Computed values

Within PBEsol, a neutral vacancy on the Al sublattice (site 3 of 3) in AgAl$_6$ [R-3m] (28-atom supercell) is found to have a density of states within about 0.4 eV of the Fermi energy of 0.364 states/eV per atom.
Within rMS-RPBEl, a neutral In vacancy (8-fold site) in Y3ScIn4 [P4/mmm] (32-atom cell) is found to have a density of states within about 0.4 eV of the Fermi energy of 0.664 states/eV per atom.
Within LDA, Pt2Se3Te [Pm] is found to have a density of states within about 0.4 eV of the Fermi energy of 0.320 states/eV per atom.
A neutral Sr vacancy in SrMg2PtIn [I4mm] (25-atom cell) was studied in r2SCAN+SOC, where its density of states within about 0.4 eV of the Fermi energy equals 0.448 states/eV per atom.
An Au atom occupying a Zn lattice site (4-fold site) in Ba$_2$AgZn$_3$Sb$_4$ [C222] (1 out of 9) was studied in PBEsol, where its density of states within about 0.4 eV of the Fermi energy equals 0.241 states/eV per atom.
Within PBEsol+SOC, NiCo$_3$ [Pm-3m] is found to have a density of states within about 0.4 eV of the Fermi energy of 1.103 states/eV per atom, a maximum site-projected spin moment of 1.660 μ_B and a max. abs. orbital moment on a single atom of 0.075 μ_B.
A neutral vacancy on the Rh sublattice in SrRh$_4$P$_3$ [P4/mmm] (32-atom supercell) was studied in PBEsol, where its density of states within about 0.4 eV of the Fermi energy equals 0.418 states/eV per atom.
Within N12, a neutral vacancy on the Al sublattice in AuAl [P4/nmm] (32-atom supercell) is found to have a density of states within about 0.4 eV of the Fermi energy of 0.247 states/eV per atom.